{"formula": "RuB", "sg": "#187", "xc": "r²SCAN", "calculated band gap [eV]": 0.0}
{"formula": "BiZnSbO", "sg": "#129", "xc": "MACE-MPA-0 (machine-learned potential)", "shear modulus (Hill average) [GPa]": 20.12, "Young's modulus (Hill average) [GPa]": 55.41, "elastic constant C11 [GPa]": 114.1, "elastic constant C12 [GPa]": 58.71, "elastic constant C13 [GPa]": 62.33, "elastic constant C33 [GPa]": 86.02}